First-principles data

Formula; Space group; System; Theory; Formation enthalpy [eV per atom]
monoclinic ScClI2; C2/m; sheet, thickness 1 layer; rVV10; -1.80
SrPd4In6; I-42m; -; r2SCAN; -0.58
hexagonal TaSn2; P6422; -; r2SCAN; 0.13
tetragonal Ta4NbC4; I4/m; -; r2SCAN; -0.75